DFT results

HSEsol predicts that the cobalt magnesium silicide Co2MgSi (Fm-3m) has a bulk modulus of 204 GPa.